We ran r2SCAN+rVV10 on a single W atom adsorbed on TiN(111) with a complete O overlayer at the bulk-continuation N sites (remark: an idealized termination) and found that its minimum adatom–O distance at the TS of the lowest-barrier hop is 1.80 Å, its vertical distance above the clean surface's outermost atom at the saddle of the minimum-barrier hop is 1.03 Å, its Bader charge at the saddle point for the most favorable hop is 1.07 e and its absolute Hirshfeld spin moment of the adatom at the saddle point of the easiest hop is 0.87 μ_B.